First-principles data

Task: estimate the r²SCAN result for ordered Ba0.75Ca0.25Se [#156].
Answer: cell volume per atom 35.3 Å³/atom

Q: What does r²SCAN give for AuCl6Cs2Sb [#139]?
A: The cell volume per atom is 31.3 Å³/atom.

Q: What does r²SCAN give for AuTeTl [#194] (no spin)?
A: The cell volume per atom is 30.4 Å³/atom.

Task: estimate the r²SCAN+rVV10 result for As3CsPt [#63].
Answer: cell volume per atom 34.5 Å³/atom